(111)-oriented germanium in which every top surface atom carries one H atom, etch step (*Ge)SiH2F → *GeF + SiH2(g) (SiH2 leaving), cell area 1.25 nm²; r²SCAN+rVV10 (remark: this method missed its lab check on desorption; other bonds change too); reaction energy ΔE with the products at infinite separation 3.84 eV
Al_In defect near the interface between amorphous Al2O3 and the amorphous In3GaZn2O8 beneath it, 0.7 Å from interface 1 in a-In3GaZn2O8, coordinated by 5 O; r²SCAN (remark: one site in one model; shallow levels aren't counted); only stable charge state within the gap of amorphous In3GaZn2O8 0.00 e
CHCCH(CH)O adsorbate on Rh(100); optB88-vdW//rev-vdW-DF2 (remark: the same calculation in rev-vdW-DF2 missed its lab check); formation energy taking CH4(g), H2O(g) and H2(g) as reference states 4.49 eV
AuAl (P2_1/m), rearranged defect that started as N on the Au site, initially on the 2e Au site, nearest neighbor Al at 2.59 Å, β = 92°; PBEsol + defect scattering theory (remark: not checked against measurements; a host atom left its site as it relaxed); direction-averaged residual resistivity per atomic percent in the dilute limit 27.4 μΩ cm per at.%
zinc-blende BP (F-43m), interstitial C, neutral; r²SCAN + T-matrix (remark: not checked against measurements); first (lowest) phonon-scattering resonance frequency, from phase shifts, whether sharp or broad 5.1 THz
Mn_4 adsorbed on pristine β-Mo2N(001), minimum-energy piled-up or vertical arrangement; PBEsol (remark: its magnetic state differs between methods); shortest Mn-Mn internuclear distance in the cluster 2.21 Å; nearest-neighbour distance to surface N 1.90 Å; sum of the Bader charges of the cluster atoms 0.53 e; Hirshfeld net spin population N↑ − N↓ of the cluster 4.6 Bohr magnetons; cluster–support adhesion energy, E_adh (gas-phase cluster fixed in the adsorbed geometry as reference, positive for binding) 8.50 eV
pseudomorphic Si0.5Ge0.5 on Si(001), Ge atom (bonded to 1 Si at 2.42 Å and 2 Ge at 2.48 to 2.53 Å; 2.0 Å from the defect's centre; 1.8 Å into the Si0.5Ge0.5 from the interface) at a Si vacancy (charge -2; 0.7 Å into the Si0.5Ge0.5 from the interface) in a stack; PBEsol ΔSCF on HSE06 geometries (remark: atoms' shifts narrowly missed their lab check; one small model of the interface; not converged with the cell's size); ΔBE(Ge 2p) vs. the interior average of defect-free Si0.5Ge0.5 -0.87 eV; initial-state (IS) core-level shift ΔE_IS of Ge 2p, with the mean binding energy inside the defect-free Si0.5Ge0.5 taken as zero -0.77 eV
near-interfacial C DB (three back bonds to Si) with added H in model 4 of a stack of SiO2 on {0001}-oriented 4H-SiC, at a depth of 0.9 Å in 4H-SiC, measured from interface 2 between its C face (000-1) and SiO2; r²SCAN (remark: one site in one model; a lower structure may be missing; the same calculation in HSE06 missed its lab check); ΔE_pass (molecular H2 reference, E_F at 4H-SiC midgap, negative if exothermic) -2.02 eV
gas-phase protolysis MnCp2 + HCl → MnCpCl + CpH; PBE0-D3(BJ)//ωB97X-D3(BJ) (remark: the same calculation in ωB97M-V missed its lab check on activation energies; a ground state's spin is unsure; a lower saddle may exist); activation enthalpy at 298 K (from separated reactants, sextet path) -5.5 kJ/mol
α-quartz SiO2(0001) with 9.7 geminal silanols per nm², In atom (in C2H6In; bonded to 2 C, and to 2 O of the surface) of the adsorbed product of the step O-H* + InMe3 → O-InMe2* + CH4, coverage 0.70 per nm²; r²SCAN ΔSCF on r²SCAN+rVV10 geometries (remark: its lab check passed, but had no case like this; its calibration, in a metal, may not carry over; the product may have lower forms); binding energy E_b of the indium 3d5/2 level with respect to the vacuum level of the surface without adsorbates (calibrated to one measured line) 450.52 eV
H interstitial defect in the vicinity of the orthorhombic HfO2(100)/a-SiO2 interface, depth 3.5 Å in o-HfO2 (from interface 1), 1 O neighbours at q = +1, 3 Hf neighbours at q = -1; HSE06 (remark: one site in one model); total spin magnetic moment (q = -1) 0.00 Bohr magnetons; minimum bond length at the H atom (H–Hf bond), charge state -1 2.014 Å; IAO atomic charge of H for the defect in charge state -1 -0.23 e
TS2 of the H2O2-mediated Sn-O bond cleavage in water for the SnO2 model cluster Sn(OH)2F-OSn(OH)3, with no O-O cleavage in H2O2, 3 further explicit waters, etchant at 1 mol/L, a path on which the metal first binds the new group; at this point: H transfer; ωB97M-V/SMD//B3LYP-D4; bond order (Wiberg) of the Sn–O linkage to the departing fragment 0.44; q_IAO(central Sn) 1.99 e; IAO charge on the leaving O -0.86 e